formula & symmetry & system & method & remark & result \\
\hline
bare W(110) & - & reaction MoOF4 → MoF4* + O* at a full inhibitor layer of (dimethylamino)trimethylsilane (bound by SiMe3(NMe2) → SiC5H14N* + ½ H2; 2.0 per nm²), less one molecule per cell,, 1.48 nm² cell & optB88-vdW//r2SCAN+rVV10 & not checked against measurements & ΔE_rxn (separated reactants → adsorbed products) -4.83 eV \\
CrB-type AlZr & Cmcm, no. 63 & - & r2SCAN & not checked against measurements & EPC constant λ 0.447; electron–phonon transport coupling parameter λtr for current along a 0.627; transport e-ph coupling strength in the b direction, λtr,b 0.464; λtr along the c axis 0.453; logarithmically averaged phonon energy ħω_log 16.4 meV \\
alpha-GeTe & R3m & interstitial B & DD-RSH-CAM & a lower state may be missing; spin-orbit coupling matters here, and is left out; this method missed its lab check & transition level ε(0/-2) measured from the VBM 0.20 eV; transition level ε(0/-2) measured down from the CBM 0.35 eV \\
aqueous half-reaction [WO4]²⁻ + 2 H2O + H⁺ + e⁻ ⇌ [WO(OH)5]²⁻ & - & - & ωB97M-V/C-PCM//B3LYP-D4 with no outer waters & the same calculation in ωB97M-V/SMD missed its lab check & standard reduction potential vs. SHE -1.00 V \\
TiCl on N/Ti-terminated TiN(100) & - & - & rev-vdW-DF2 & this method missed its lab check & energy of formation from Ti(s), HCl(g) and H2(g) -0.59 eV \\
α-quartz O2Si & P3221, no. 154 & Ge(Si)–As(Si) complex, spin-1/2 center with charge 0 and roughly C1 symmetry & HSE06 & this charge is never the stable one & total spin population on the As atoms 0.36 electrons; total spin population on the Ge atoms 0.00 electrons; total spin population on the O atoms 0.63 electrons; total spin population on the Si atoms 0.01 electrons \\
zinc-blende SiGe & F-43m & interstitial H next to interstitial O, an ordered alloy, charge +1, C1 symmetry, local vibrational mode: the 3rd highest of 5 found about its light atoms & RPBE at r2SCAN's lattice & further local modes may be missing & harmonic wavenumber for a supercell of 64 lattice sites with single-k-point sampling 716 cm⁻¹ \\
neutral Al atom interacting with a neutral Ta atom in vacuum & - & lowest-energy electronic solution found, head-on encounter, energy as ECM & scalar-relativistic MP2 & not checked against measurements; lacks spin-orbit coupling, which matters here; less sure, as one determinant describes the pair poorly & minimum internuclear distance at a collision energy of 1 eV 1.953 Å; minimum internuclear distance at a collision energy of 3 eV 1.813 Å \\
H at an interstitial site in amorphous In-Ga oxide (In:Ga = 3:1 at. ratio) & - & - & HSE06 & a learned potential made the glass; not checked against measurements; the RPA puts such levels lower in energy; some of its traps are shallow in r2SCAN, and may ionise in a larger cell & standard deviation of the ε(+1/-1) transition level across defect sites 0.22 eV; standard deviation over sites of the transition level ε(+1/-1), including any exothermic hop at each charge 0.19 eV; RMS deviation of the transition level E(+1/-1) from its site average (only the hydride considered at q = -1) 0.20 eV \\
gaseous AlH2(CF3) & - & name: dihydrido(trifluoromethyl)aluminium & B2GP-PLYP-D3(BJ)//ωB97X-D3(BJ) & not checked against measurements & adiabatic IP (cation undergoes rearrangement) 9.62 eV; EA_vert 0.51 eV; adiabatic electron affinity Eea 0.98 eV; vertical detachment energy of the anion 1.80 eV \\
c-Si & - & Sn(Si)–In(Si) complex, charge 0, spin 1/2, about C3v symmetry, nucleus: Si with 3 Si at 2.33 to 2.35 Å and 1 In at 2.51 Å, 4.14 Å from the atom with the most spin, mean of 3 alike & HSE06 & the isotropic part lacks core polarization & Si-29 contact hyperfine constant -0.46 MHz; anisotropic ²⁹Si hyperfine constant b (A∥ = a + 2b) -3.84 MHz \\
Cu2O(100) with 5.6 bridging OH per nm² (a model of copper's native oxide) & - & reaction O-H* + Mo(cht)(CO)3 → O-Mo(CO)3(cht·H)* (Mo(cht)(CO)3 = tricarbonyl(cycloheptatriene)molybdenum), 1.43 nm² cell, gas at 10 Pa & transition-state theory on rev-vdW-DF2//r2SCAN+rVV10 & this method missed its lab check on sticking probabilities; a higher saddle may lie on the way; the product can fall back, so it assumes a further step that takes 1 s; with estimated vibrations & log10 of the net rate per site in s⁻¹ at 150 °C, ignoring competing reactions -11.0; log10 of the net rate per site in s⁻¹ at 250 °C, ignoring competing reactions -11.8; log10 of the net rate per site in s⁻¹ at 350 °C, ignoring competing reactions -12.4; log10 of the net rate per site in s⁻¹ at 450 °C, ignoring competing reactions -12.8 \\
bare Cu(111) & - & C atom (bonded to 3 H and N; one of 4 alike) of intact adsorbed SiMe2(NMe2)2, coverage 1.14 per nm² & r2SCAN on r2SCAN+rVV10 geometries & the hole is probably overscreened in this small cell & Bader charge on C in the core-hole state, including the charge of the hole -0.81 e; screening electrons gained by the adsorbate with the core hole (Bader count, which overstates charge transfer) 0.43 \\
the gas-phase reaction Ge(NHtBu)4 → Ge(NHtBu)3 + NHtBu & - & - & ωB97M(2)//PBE0-D3(BJ) & not checked against measurements & enthalpy of bond dissociation at 298 K 324.8 kJ/mol \\
near-interface N dangling bond with two Si back bonds for Si3N4 on polar-oriented Al0.25Ga0.75N & - & 1.8 Å into the amorphous Si3N4 from interface 2, the N face, (000-1), of Al0.25Ga0.75N against Si3N4, total charge 0, reaction: among the atoms of N• + H2, a step that breaks N-H and N-H and forms N-Si, N-H and Si-H & r2SCAN + transition-state theory with a kT/h prefactor & one path at one site in one model; a more direct path may be much lower; not checked against measurements & lg(kf/s⁻¹), ZPE-corrected, at 125 °C -12.1; lg(kf/s⁻¹), ZPE-corrected, at 400 °C -1.7 \\
wurtzite ZnO alloyed with Be at 25% of the cation sites & - & (0001) film, -3% epitaxial strain, one Zn36Be12O48 SQS supercell, single-domain state & r2SCAN+rVV10 & not checked against measurements; functionals disagree widely & e33 0.44 C m⁻² \\
clean (0001) facet of Ru & - & reaction Hf(NEtMe)4 → Hf(NEtMe)3* + NEtMe* (Hf(NEtMe)4 = tetrakis(ethylmethylamido)hafnium) at a full inhibitor layer of acetylacetone (enol) (bound by Hacac → C5H7O2* + ½ H2; 2.5 per nm²), 1.57 nm² surface unit cell, gas-phase pressure of 10 Pa & transition-state theory on rev-vdW-DF2//r2SCAN+rVV10 & not checked against measurements; the inhibitors move aside, over an unknown barrier; with estimated vibrations & log10 of the net rate per site in s⁻¹ at 150 °C, ignoring competing reactions -17.7; log10 of the net rate per site in s⁻¹ at 250 °C, ignoring competing reactions -15.7; log10 of the net rate per site in s⁻¹ at 350 °C, ignoring competing reactions -14.2 \\
tetragonal P42/nmc phase of Hf0.5Zr0.5O2 with Al (12.5% of cation sites) and Ge (6.25% of cation sites), charge-balanced by vacancies on 3.12% of the O sublattice & - & no applied stress, one SQS realization with cell contents Hf13Zr13Al4Ge2O62 & HSE06 on r2SCAN+rVV10 geometries & the same calculation in r2SCAN+rVV10 missed its lab check; the polar phase is strongly distorted; the tetragonal cell is distorted, and is tetragonal only on average & energy referenced to the polar Pca21 structure -80.9 meV per formula unit \\
gas-phase ion-pair formation e⁻ + Co(iPr-amd) → Co⁻ + iPr-amd⁺ (rearranged) + e⁻ & - & iPr-amd: N,N'-diisopropylacetamidinato & r2SCAN-D4//ωB97X-D3(BJ) & not checked against measurements & thermodynamic energy threshold E_thr at 0 K 7.82 eV \\
amorphous HfO2 with 6.7 OH per nm² & - & reaction Hf(NEtMe)4 → HfC12H32N4(H)* (in which the surface's O-H bond parts, with what it took from the surface in brackets; Hf(NEtMe)4 = tetrakis(ethylmethylamido)hafnium) at a full inhibitor layer of acetylacetone (enol) (bound by Hacac + OH* → C5H7O2* + H2O; 3.3 per nm²), 1.19 nm² cell & rev-vdW-DF2//r2SCAN+rVV10 & not checked against measurements; one patch of a glass that a learned potential made & transition-state energy relative to the separated reactants 0.88 eV; shift of the transition-state energy by the inhibitor, inhibited less uninhibited surface, each at its best site 2.11 eV \\
hydroxylated hexagonal La2O3(0001) (rearranged, surface OH) with 6.7 HCl/nm² adsorbed & - & 1.20 nm² surface cell & r2SCAN+rVV10 & a rebuilt layer, which a real surface needn't reach; from a provisional projection & H-O ICOHP (avg.), added H attached to 1 O -9.43 eV; mean ICOBI per H–O bond, added H with 1 O neighbours 0.77 \\
the gas-phase reaction MnI(CO)5 → MnI(CO)4 + CO & - & - & r2SCAN-D4//PBE0-D3(BJ) & this method missed its lab check & enthalpy of bond dissociation at 298 K 139.6 kJ/mol \\
non-crystalline InGaZnO4 formed by cooling at 270 kelvin per picosecond & - & In atom (bonded to 5 O; 3.46 Å from the defect) at interstitial H (charge +1; as a hydroxyl; nearest metals Zn at 2.6 Å, Zn at 2.6 Å, Zn at 2.7 Å, In at 2.9 Å and Ga at 3.1 Å) & HSE06 on r2SCAN geometries & such values missed their lab check, which had only other elements; a learned potential made the glass & indium-115 quadrupolar coupling C_Q 252 MHz \\
F atom transfer from adsorbed PF3 to the Si-terminated Mo3Si(110) surface, leaving PF2* & - & - & RPBE//rev-vdW-DF2 & - & energy barrier for the surface reaction from the adsorbed initial state 0.91 eV; apparent activation barrier, referenced to the gas-phase reactant 0.04 eV \\
electron-induced loss of a singly charged sulfur cation from gas-phase OsS2 leaving neutral OsS and 2 free electrons & - & - & PBE0-D3(BJ)//ωB97X-D3(BJ) & not checked against measurements & thermodynamic energy threshold E_thr at 0 K 15.31 eV \\
gaseous InEt2⁻ & - & singlet, anion of: diethylindium & ωB97X-D3(BJ) & - & zero-point energy 3.410 eV \\
the reaction SiHCl* → SiH* + Cl* on Mo(321) & - & - & RPBE//rev-vdW-DF2 & - & energy barrier for the surface reaction from the adsorbed initial state 0.20 eV \\
wurtzite AlN alloyed with Y at 25% of the cation sites & - & no applied stress, one SQS realization with cell contents Al36Y12N48 & r2SCAN & the same calculation in r2SCAN+rVV10 missed its lab check & squared thickness-mode coupling factor k_t² 10.7 % \\
B-O5Ta2 & - & Li(i) & DD-RSH-CAM & this charge state isn't settled & Li–O nearest-neighbour bond length for charge +1 1.96 Å; Li–O nearest-neighbour bond length for charge 0 1.93 Å \\
MgPd2 & Pnma, no. 62 & r²SCAN geometry, b < a < c setting & LAK & - & average Fermi velocity 8.61 ×10⁵ m/s \\
amorphous HfO2 and amorphous SiO2 between TiN(001) electrodes with 1.7 more O per nm² & - & O atom (bonded to 4 Hf at 2.08 to 2.49 Å; 3.6 Å from the defect's centre; 4.1 Å into the amorphous HfO2 from the electrode's outer plane) at interstitial N (2.1 Å into the amorphous HfO2 from the electrode's outer plane) in a stack & PBEsol ΔSCF on r2SCAN geometries & atoms' shifts narrowly missed their lab check; one small model of the interface; includes a wider rearrangement of the stack & O 1s binding energy shift with respect to the same atom without the defect -0.43 eV; O 1s binding-energy shift excluding final-state screening, vs. the same atom with no defect -0.33 eV; screening part of the defect-induced O 1s core-level shift (same atom, with vs. without the defect) -0.10 eV \\
amorphous multicomponent oxide with In, Ga and Zn cations in a mole ratio of 3:1:2 & - & Zn atom (bonded to 4 O at 1.86 to 2.19 Å), undefected host, quenched structure no. 7 & r2SCAN & such values missed their lab check; a learned potential made the glass & ⁶⁷Zn quadrupole coupling constant (C_Q) -32.6 MHz; asymmetry ηQ of the quadrupole coupling tensor 0.79 \\